LAK on r2SCAN geometries gives a Ga atom (bonded to 4 O; 3.96 Å from the defect) at an O vacancy holding one H (charge +1; as H on metal; the missing O was bonded to 2 Ga and 1 Zn; nearest metals Ga at 1.8 Å, Zn at 2.0 Å, Ga at 2.8 Å, Zn at 3.3 Å and Ga at 3.5 Å) in amorphous In-Ga-Zn oxide (In:Ga:Zn = 1:3:2) (remark: such values missed their lab check; a learned potential made the glass; includes a lasting rearrangement of the glass) a ⁷¹Ga quadrupolar coupling constant C_Q of 16.3 MHz.
LAK on r2SCAN geometries gives a Ga atom (bonded to 4 O; 2.88 Å from the defect) at interstitial H (charge -1; as a hydroxyl; nearest metals Ga at 2.4 Å, Ga at 2.4 Å, Ga at 2.9 Å, Ga at 3.3 Å and Ga at 3.4 Å) in a-Ga$_2$O$_3$ (remark: such values missed their lab check; a learned potential made the glass; metals trap two of the electrons; includes a lasting rearrangement of the glass) a ⁷¹Ga quadrupolar coupling constant C_Q of 13.8 MHz.
r2SCAN with semicore states gives a Ga atom (bonded to 5 O at 1.87 to 2.12 Å) in a-GaZnO (Ga:Zn = 5:1) (defect-free, quenched sample 5) (remark: such values missed their lab check; a learned potential made the glass) a ⁷¹Ga quadrupolar coupling constant C_Q of -15.3 MHz.
r2SCAN predicts that a Ga atom (bonded to 4 O; 3.55 Å from the defect) at an O vacancy with one H 6.0 Å away (charge -1; as H on metal; the missing O was bonded to 1 In and 2 Ga; the metals nearest to the vacant site are In at 2.0 Å, Zn at 2.3 Å, Ga at 2.5 Å, Ga at 3.0 Å and In at 3.1 Å) in amorphous indium gallium zinc oxide with an atomic ratio of In:Ga:Zn = 2:3:1 (remark: such values missed their lab check; a learned potential made the glass; it may ionize in a larger cell; metals trap two of the electrons, and in HSE06 such forms are almost never as stable as charge +1) has a ⁷¹Ga quadrupolar coupling constant C_Q of 8.6 MHz and an electric field gradient asymmetry parameter of 0.48.